First-principles data

ωB97M-V//ωB97X-D3(BJ) predicts that the gas-phase dissociative electron attachment e⁻ + NEtMe2 → NMe2 + C2H5⁻ (parent molecule: ethyldimethylamine) (remark: not checked against measurements) has a thermochemical threshold E_th(0 K) of 3.50 eV. PBE0-D3(BJ)//ωB97X-D3(BJ) predicts that the gas-phase dissociative ionization e⁻ + MoO2Cl(NMe2) → MoO2(NMe2) + Cl⁺ + 2 e⁻ (remark: not checked against measurements) has a thermochemical threshold E_th(0 K) of 17.31 eV. PBE0-D3(BJ)//ωB97X-D3(BJ) gives the gas-phase dissociative ionization e⁻ + PF2Br → PF2 + Br⁺ + 2 e⁻ (remark: not checked against measurements) a thermochemical threshold E_th(0 K) of 14.72 eV. CCSD(T)//ωB97X-D3(BJ) gives the gas-phase reaction e + GeCl3 → GeCl2 + Cl⁺ + 2e (remark: not checked against measurements) a thermochemical threshold E_th(0 K) of 14.78 eV. PBE0-D3(BJ)//ωB97X-D3(BJ) gives the gas-phase dissociative ionization e⁻ + HfF4(OH2) → HfF3(OH2) + F⁺ + 2 e⁻ (remark: not checked against measurements) a thermochemical threshold E_th(0 K) of 24.25 eV. B2GP-PLYP-D3(BJ)//ωB97X-D3(BJ) predicts that the gas-phase electron–CF2ClBr collision process yielding the CFClBr⁺ fragment ion, a neutral F atom and 2 free electrons (remark: this method's mean absolute error is over its lab check's limit) has a thermochemical threshold E_th(0 K) of 12.82 eV. r2SCAN-D4//ωB97X-D3(BJ) predicts that dissociative electron capture by gaseous ClF3 to give ClF2 + F⁻ (remark: not checked against measurements) has a thermochemical threshold E_th(0 K) of -1.33 eV. r2SCAN-D4//ωB97X-D3(BJ) predicts that the gas-phase dissociative ionization e⁻ + HfCl(NMe2)3 → HfCl(NMe2)2⁺ + NMe2 + 2 e⁻ (remark: not checked against measurements) has a thermochemical threshold E_th(0 K) of 9.95 eV. ωB97M-V//ωB97X-D3(BJ) gives the gas-phase dissociative ionization e⁻ + GaMe2(SiH3) → GaMe(SiH3) + CH3⁺ + 2 e⁻ (remark: not checked against measurements) a thermochemical threshold E_th(0 K) of 12.87 eV. PBE0-D3(BJ)//ωB97X-D3(BJ) predicts that the gas-phase dissociative electron attachment e⁻ + SeHEt → SeEt + H⁻ (remark: not checked against measurements) has a thermochemical threshold E_th(0 K) of 2.54 eV. PBE0-D3(BJ)//ωB97X-D3(BJ) predicts that the gas-phase dissociative electron attachment e⁻ + Ta(NtBu)F3 → TaF3⁻ + NtBu (remark: not checked against measurements) has a thermochemical threshold E_th(0 K) of 5.12 eV. PBE0-D3(BJ)//ωB97X-D3(BJ) gives the gas-phase dissociative ionization e⁻ + W(OMe)2 → W(OMe) + OCH3⁺ (rearranged) + 2 e⁻ (remark: not checked against measurements; a ground state's spin is unsure) a thermochemical threshold E_th(0 K) of 12.41 eV. PBE0-D3(BJ)//ωB97X-D3(BJ) predicts that the gas-phase ion-pair formation e⁻ + BH(NMe2) → BH⁻ + NMe2⁺ + e⁻ (remark: not checked against measurements; a ground state's spin is unsure; the ion is taken intact, though it has a lower isomer) has a thermochemical threshold E_th(0 K) of 13.20 eV. B2GP-PLYP-D3(BJ)//ωB97X-D3(BJ) gives dissociative electron attachment to gas-phase Mo(CO)5(PF3) producing Mo(CO)4(PF3)⁻ and CO (remark: not checked against measurements) a thermochemical threshold E_th(0 K) of -0.36 eV. B2GP-PLYP-D3(BJ)//ωB97X-D3(BJ) gives the gas-phase ion-pair formation e⁻ + SiHMe(OEt)2 → SiMe(OEt)2⁺ + H⁻ + e⁻ (remark: not checked against measurements) a thermochemical threshold E_th(0 K) of 9.14 eV. ωB97M-V//ωB97X-D3(BJ) predicts that the gas-phase dissociative ionization e⁻ + mmp → Me2CO⁺ + CH2OMe + 2 e⁻ (parent molecule: 1-methoxy-2-methyl-2-propoxyl radical) (remark: not checked against measurements) has a thermochemical threshold E_th(0 K) of 9.51 eV. PBE0-D3(BJ)//ωB97X-D3(BJ) gives the electron-induced dipolar dissociation of gaseous C2H5I into CH2I⁺ and CH3⁻ (parent molecule: iodoethane) (remark: not checked against measurements) a thermochemical threshold E_th(0 K) of 12.26 eV. ωB97M-V//ωB97X-D3(BJ) gives the gas-phase ion-pair formation e⁻ + SiF2(NCO) → SiF(NCO)⁺ + F⁻ + e⁻ (remark: not checked against measurements) a thermochemical threshold E_th(0 K) of 10.95 eV. CCSD(T)//ωB97X-D3(BJ) gives the gas-phase dissociative ionization e⁻ + ZrCpH2 → ZrH2 + Cp⁺ + 2 e⁻ (remark: not checked against measurements) a thermochemical threshold E_th(0 K) of 13.26 eV. CCSD(T)//ωB97X-D3(BJ) gives the gas-phase DEA pathway from BF2(OH2) to F plus a BF(OH2)⁻ ion consisting of weakly bound subunits (remark: not checked against measurements) a thermochemical threshold E_th(0 K) of 2.63 eV. CCSD(T)//ωB97X-D3(BJ) predicts that the gas-phase dissociative ionization e⁻ + SiHFClI → SiHClI + F⁺ + 2 e⁻ (remark: not checked against measurements) has a thermochemical threshold E_th(0 K) of 23.84 eV. r2SCAN-D4//ωB97X-D3(BJ) gives the dissociative attachment process e + MoCl(CO)2 → Cl + Mo(CO)2⁻ in the gas phase (remark: not checked against measurements; a ground state's spin is unsure) a thermochemical threshold E_th(0 K) of 2.93 eV. PBE0-D3(BJ)//ωB97X-D3(BJ) gives dissociative electron capture by gaseous TaF5(NH3) to give TaF4(NH3) + F⁻ (remark: not checked against measurements) a thermochemical threshold E_th(0 K) of 2.97 eV. ωB97M-V//ωB97X-D3(BJ) predicts that the gas-phase ion-pair formation e⁻ + GaMe(CF3) → GaMe⁺ + CF3⁻ + e⁻ (remark: not checked against measurements) has a thermochemical threshold E_th(0 K) of 7.42 eV. PBE0-D3(BJ)//ωB97X-D3(BJ) predicts that the gas-phase ion-pair formation e⁻ + RuCp(allyl) → Ru(allyl)⁺ + Cp⁻ + e⁻ (remark: not checked against measurements) has a thermochemical threshold E_th(0 K) of 9.04 eV. ωB97M-V//ωB97X-D3(BJ) gives the electron-induced dipolar dissociation of gaseous WO2(OH) into O⁻ and WO(OH)⁺ (remark: not checked against measurements) a thermochemical threshold E_th(0 K) of 13.72 eV. CCSD(T)//ωB97X-D3(BJ) predicts that NH2⁻ formation from GeH3(NH2) by gas-phase DEA with loss of neutral GeH3 (remark: not checked against measurements) has a thermochemical threshold E_th(0 K) of 2.84 eV. CCSD(T)//ωB97X-D3(BJ) predicts that the gas-phase dissociative ionization e⁻ + MgCl(OEt) → MgCl⁺ + OEt + 2 e⁻ (remark: not checked against measurements; a structure keeps a stray imaginary mode) has a thermochemical threshold E_th(0 K) of 11.86 eV. ωB97M-V//ωB97X-D3(BJ) gives the gas-phase dissociative electron attachment e⁻ + SiH(NEt2)2 → Si(NEt2)2 + H⁻ (remark: not checked against measurements) a thermochemical threshold E_th(0 K) of 1.02 eV. ωB97M-V//ωB97X-D3(BJ) predicts that the gas-phase dissociative ionization e⁻ + SiH2(NsBu2) → SiH2⁺ + NsBu2 + 2 e⁻ (remark: not checked against measurements) has a thermochemical threshold E_th(0 K) of 11.81 eV. r2SCAN-D4//ωB97X-D3(BJ) gives the gas-phase ion-pair formation e⁻ + CuCl(CNMe) → CuCl⁻ + CNMe⁺ + e⁻ (CNMe: methyl isocyanide) (remark: not checked against measurements) a thermochemical threshold E_th(0 K) of 12.17 eV. ωB97M-V//ωB97X-D3(BJ) predicts that the gas-phase dissociative electron attachment e⁻ + MoMe6 → MoMe5 + CH3⁻ (remark: not checked against measurements) has a thermochemical threshold E_th(0 K) of 0.86 eV.